We ran PBEsol (partly with r2SCAN force constants) + T-matrix and Boltzmann transport on Ta_{C} in 3C-SiC (q = +3, Ta relaxed off-site to a vacancy–interstitial-like geometry, no electron–phonon scattering, defect density 1e20 cm⁻³) (remark: the same calculation in r2SCAN missed its lab check on dopants that give free carriers; the defect's scattering is probably a little low) and found that its defect contribution to the mean phonon scattering rate at 2 THz is 6.3 ns⁻¹, its defect contribution to the mean phonon scattering rate at 3 THz is 240 ns⁻¹, its defect contribution to the mean phonon scattering rate at 4 THz is 590 ns⁻¹, its defect contribution to the mean phonon scattering rate at 6 THz is 290 ns⁻¹, its defect contribution to the mean phonon scattering rate at 8 THz is 210 ns⁻¹ and its defect contribution to the mean phonon scattering rate at 12 THz is 240 ns⁻¹.

We ran HSE06 (partly with r2SCAN force constants) + T-matrix and Boltzmann transport on Cr_{Al} in corundum (Al2O3) (defect conc. 1E20/cm³, zero charge, 3 unpaired e⁻) (remark: the same calculation in r2SCAN missed its lab check; leaves out scattering by the defect's spin or reorientation) and found that its defect contribution to the mean phonon scattering rate at 2 THz is 0.12 ns⁻¹, its defect contribution to the mean phonon scattering rate at 3 THz is 0.64 ns⁻¹, its defect contribution to the mean phonon scattering rate at 4 THz is 2.2 ns⁻¹, its defect contribution to the mean phonon scattering rate at 6 THz is 16 ns⁻¹, its defect contribution to the mean phonon scattering rate at 8 THz is 36 ns⁻¹ and its defect contribution to the mean phonon scattering rate at 12 THz is 42 ns⁻¹.

We ran r2SCAN + T-matrix and Boltzmann transport on Cu_{i} in GaN (1E20 defects/cc, defect charge +1, free-carrier scattering off) (remark: this method missed its lab check on dopants that give free carriers; the defect's scattering is probably a little low) and found that its defect contribution to the mean phonon scattering rate at 1 THz is 0.083 ns⁻¹, its defect contribution to the mean phonon scattering rate at 1.5 THz is 0.60 ns⁻¹, its defect contribution to the mean phonon scattering rate at 2 THz is 3.6 ns⁻¹, its defect contribution to the mean phonon scattering rate at 3 THz is 67 ns⁻¹, its defect contribution to the mean phonon scattering rate at 4 THz is 81 ns⁻¹ and its defect contribution to the mean phonon scattering rate at 6 THz is 82 ns⁻¹.

When Ir_{Al} in AlN (1E20 defects/cc, defect charge +2, free-carrier scattering off) is calculated with HSE06 (partly with r2SCAN force constants) + T-matrix and Boltzmann transport (remark: the same calculation in r2SCAN missed its lab check on dopants that give free carriers; the defect's scattering is probably a little low; from a small supercell, whose images affect the defect strongly), the defect contribution to the mean phonon scattering rate at 2 THz is 150 ns⁻¹, the defect contribution to the mean phonon scattering rate at 3 THz is 210 ns⁻¹, the defect contribution to the mean phonon scattering rate at 4 THz is 270 ns⁻¹, the defect contribution to the mean phonon scattering rate at 6 THz is 78 ns⁻¹, the defect contribution to the mean phonon scattering rate at 8 THz is 110 ns⁻¹ and the defect contribution to the mean phonon scattering rate at 12 THz is 150 ns⁻¹.

We ran HSE06 (partly with r2SCAN force constants) + T-matrix and Boltzmann transport on Br_{Ge} in zinc-blende Ge0.5Si0.5 (ordered structure, +1 charge state, defect concentration 1×10²⁰ cm⁻³, electron-phonon scattering neglected) (remark: the same calculation in r2SCAN missed its lab check on dopants that give free carriers; rough, as its electronic state depends on the k-points; the real, disordered material conducts heat much less well; rough, as an atom is too loosely held to be harmonic) and found that its defect contribution to the mean phonon scattering rate at 0.5 THz is 0.074 ns⁻¹, its defect contribution to the mean phonon scattering rate at 1 THz is 1.4 ns⁻¹, its defect contribution to the mean phonon scattering rate at 1.5 THz is 27 ns⁻¹, its defect contribution to the mean phonon scattering rate at 2 THz is 110 ns⁻¹, its defect contribution to the mean phonon scattering rate at 3 THz is 96 ns⁻¹ and its defect contribution to the mean phonon scattering rate at 4 THz is 100 ns⁻¹.

We ran PBEsol (partly with r2SCAN force constants) + T-matrix and Boltzmann transport on P_{O} in ZnO (1E20 defects/cc, defect charge -1, free-carrier scattering off) (remark: the same calculation in r2SCAN missed its lab check on dopants that give free carriers; the defect's scattering is probably a little low; the change in the bonds probably reaches beyond the atoms calculated; the longest shear waves are probably too slow) and found that its defect contribution to the mean phonon scattering rate at 0.5 THz is 0.045 ns⁻¹ and its defect contribution to the mean phonon scattering rate at 1 THz is 0.79 ns⁻¹.

When H_{i} in β-Si3N4 (space group No. 176) (1E20 defects/cc, defect charge +1, free-carrier scattering off) is calculated with PBEsol (partly with r2SCAN force constants) + T-matrix and Boltzmann transport (remark: the same calculation in r2SCAN missed its lab check on dopants that give free carriers; the defect's scattering is probably a little low; this method makes the pure crystal's conductivity far too high), the defect contribution to the mean phonon scattering rate at 2 THz is 0.10 ns⁻¹, the defect contribution to the mean phonon scattering rate at 3 THz is 0.62 ns⁻¹, the defect contribution to the mean phonon scattering rate at 4 THz is 1.8 ns⁻¹, the defect contribution to the mean phonon scattering rate at 6 THz is 8.5 ns⁻¹, the defect contribution to the mean phonon scattering rate at 8 THz is 20 ns⁻¹ and the defect contribution to the mean phonon scattering rate at 12 THz is 50 ns⁻¹.

When Ru_{Si} in Si (neutral defects at 1e20 cm⁻³) is calculated with r2SCAN + T-matrix and Boltzmann transport (remark: this method missed its lab check), the defect contribution to the mean phonon scattering rate at 1 THz is 0.23 ns⁻¹, the defect contribution to the mean phonon scattering rate at 1.5 THz is 1.6 ns⁻¹, the defect contribution to the mean phonon scattering rate at 2 THz is 9.2 ns⁻¹, the defect contribution to the mean phonon scattering rate at 3 THz is 300 ns⁻¹, the defect contribution to the mean phonon scattering rate at 4 THz is 94 ns⁻¹ and the defect contribution to the mean phonon scattering rate at 6 THz is 84 ns⁻¹.

We ran r2SCAN + T-matrix and Boltzmann transport on H_{N} in BN (space group No. 216) (q = +1, 1 unpaired spin, defect density 1e20 cm⁻³, without phonon-carrier scattering) (remark: this method missed its lab check on dopants that give free carriers; the defect's scattering is probably a little low; leaves out scattering by the defect's spin or reorientation) and found that its defect contribution to the mean phonon scattering rate at 3 THz is 1.4 ns⁻¹, its defect contribution to the mean phonon scattering rate at 4 THz is 5.0 ns⁻¹, its defect contribution to the mean phonon scattering rate at 6 THz is 43 ns⁻¹, its defect contribution to the mean phonon scattering rate at 8 THz is 250 ns⁻¹, its defect contribution to the mean phonon scattering rate at 12 THz is 240 ns⁻¹ and its defect contribution to the mean phonon scattering rate at 16 THz is 180 ns⁻¹.

We ran r2SCAN + T-matrix and Boltzmann transport on Sc_{In} in InAs (neutral defects at 1e20 cm⁻³) (remark: this method missed its lab check; the host's gap nearly or wholly closes in this functional) and found that its defect contribution to the mean phonon scattering rate at 0.5 THz is 0.15 ns⁻¹, its defect contribution to the mean phonon scattering rate at 1 THz is 4.4 ns⁻¹, its defect contribution to the mean phonon scattering rate at 1.5 THz is 30 ns⁻¹ and its defect contribution to the mean phonon scattering rate at 2 THz is 50 ns⁻¹.

When Na_{i} in c-BAs (1E20 defects/cc, defect charge +1, free-carrier scattering off) is calculated with HSE06 (partly with r2SCAN force constants) + T-matrix and Boltzmann transport (remark: the same calculation in r2SCAN missed its lab check on dopants that give free carriers), the defect contribution to the mean phonon scattering rate at 1.5 THz is 0.13 ns⁻¹, the defect contribution to the mean phonon scattering rate at 2 THz is 0.44 ns⁻¹, the defect contribution to the mean phonon scattering rate at 3 THz is 2.9 ns⁻¹, the defect contribution to the mean phonon scattering rate at 4 THz is 15 ns⁻¹, the defect contribution to the mean phonon scattering rate at 6 THz is 83 ns⁻¹ and the defect contribution to the mean phonon scattering rate at 8 THz is 91 ns⁻¹.

We ran r2SCAN + T-matrix and Boltzmann transport on Y on Zn's site in ZnInGaO4 (space group R3m) (ordered model, charge +1, no free-carrier scattering, 1e20 defects/cm³) (remark: this method missed its lab check on dopants that give free carriers; the defect's scattering is probably a little low; the real, disordered material conducts heat much less well) and found that its defect contribution to the mean phonon scattering rate at 0.5 THz is 0.044 ns⁻¹, its defect contribution to the mean phonon scattering rate at 1 THz is 0.65 ns⁻¹, its defect contribution to the mean phonon scattering rate at 1.5 THz is 5.7 ns⁻¹, its defect contribution to the mean phonon scattering rate at 2 THz is 21 ns⁻¹, its defect contribution to the mean phonon scattering rate at 3 THz is 63 ns⁻¹ and its defect contribution to the mean phonon scattering rate at 4 THz is 22 ns⁻¹.

We ran PBEsol (partly with r2SCAN force constants) + T-matrix and Boltzmann transport on H_{C} in diamond (C) (1×10²⁰ cm⁻³ defects in the +1 charge state, H displaced from the lattice site on relaxation, without phonon–carrier scattering) (remark: the same calculation in r2SCAN missed its lab check on dopants that give free carriers; from a small supercell, whose images affect the defect strongly) and found that its defect contribution to the mean phonon scattering rate at 4 THz is 0.60 ns⁻¹, its defect contribution to the mean phonon scattering rate at 6 THz is 3.4 ns⁻¹, its defect contribution to the mean phonon scattering rate at 8 THz is 12 ns⁻¹, its defect contribution to the mean phonon scattering rate at 12 THz is 98 ns⁻¹, its defect contribution to the mean phonon scattering rate at 16 THz is 180 ns⁻¹ and its defect contribution to the mean phonon scattering rate at 24 THz is 120 ns⁻¹.

We ran r2SCAN + T-matrix and Boltzmann transport on B_{As} in GaAs (1E20 defects/cc, defect charge -2, free-carrier scattering off) (remark: this method missed its lab check on dopants that give free carriers; the defect's scattering is probably a little low) and found that its defect contribution to the mean phonon scattering rate at 0.5 THz is 0.013 ns⁻¹, its defect contribution to the mean phonon scattering rate at 1 THz is 0.22 ns⁻¹, its defect contribution to the mean phonon scattering rate at 1.5 THz is 1.4 ns⁻¹, its defect contribution to the mean phonon scattering rate at 2 THz is 10 ns⁻¹, its defect contribution to the mean phonon scattering rate at 3 THz is 63 ns⁻¹ and its defect contribution to the mean phonon scattering rate at 4 THz is 26 ns⁻¹.

When Hf on Ga's site in β-Ga2O3 (space group C2/m) (octahedral Ga site, charge +1, no free-carrier scattering, 1e20 defects/cm³) is calculated with PBEsol (partly with r2SCAN force constants) + T-matrix and Boltzmann transport (remark: the same calculation in r2SCAN missed its lab check on dopants that give free carriers; the defect's scattering is probably a little low), the defect contribution to the mean phonon scattering rate at 1.5 THz is 4.9 ns⁻¹, the defect contribution to the mean phonon scattering rate at 2 THz is 60 ns⁻¹, the defect contribution to the mean phonon scattering rate at 3 THz is 95 ns⁻¹, the defect contribution to the mean phonon scattering rate at 4 THz is 62 ns⁻¹ and the defect contribution to the mean phonon scattering rate at 6 THz is 42 ns⁻¹.

We ran r2SCAN + T-matrix and Boltzmann transport on Mg_{In} in bixbyite In2O3 (space group No. 206) (In site with C2 symmetry, charge state +1, free-carrier scattering neglected, defect concentration 1 × 10²⁰ cm⁻³) (remark: this method missed its lab check on dopants that give free carriers; the defect's scattering is probably a little low) and found that its defect contribution to the mean phonon scattering rate at 0.5 THz is 0.057 ns⁻¹, its defect contribution to the mean phonon scattering rate at 1 THz is 0.90 ns⁻¹, its defect contribution to the mean phonon scattering rate at 1.5 THz is 4.8 ns⁻¹, its defect contribution to the mean phonon scattering rate at 2 THz is 18 ns⁻¹, its defect contribution to the mean phonon scattering rate at 3 THz is 66 ns⁻¹ and its defect contribution to the mean phonon scattering rate at 4 THz is 81 ns⁻¹.

When Sn on Mg's site in MgO (space group Fm-3m) (neutral, 1e20 defects/cm³) is calculated with HSE06 (partly with r2SCAN force constants) + T-matrix and Boltzmann transport (remark: the same calculation in r2SCAN missed its lab check), the defect contribution to the mean phonon scattering rate at 2 THz is 2.4 ns⁻¹, the defect contribution to the mean phonon scattering rate at 3 THz is 39 ns⁻¹, the defect contribution to the mean phonon scattering rate at 4 THz is 420 ns⁻¹, the defect contribution to the mean phonon scattering rate at 6 THz is 170 ns⁻¹, the defect contribution to the mean phonon scattering rate at 8 THz is 140 ns⁻¹ and the defect contribution to the mean phonon scattering rate at 12 THz is 180 ns⁻¹.

When Ni_{i} in InP (neutral defects at 1e20 cm⁻³) is calculated with HSE06 (partly with r2SCAN force constants) + T-matrix and Boltzmann transport (remark: the same calculation in r2SCAN missed its lab check; rough, as an atom is too loosely held to be harmonic), the defect contribution to the mean phonon scattering rate at 0.5 THz is 0.045 ns⁻¹, the defect contribution to the mean phonon scattering rate at 1 THz is 6.1 ns⁻¹, the defect contribution to the mean phonon scattering rate at 1.5 THz is 67 ns⁻¹, the defect contribution to the mean phonon scattering rate at 2 THz is 61 ns⁻¹ and the defect contribution to the mean phonon scattering rate at 3 THz is 72 ns⁻¹.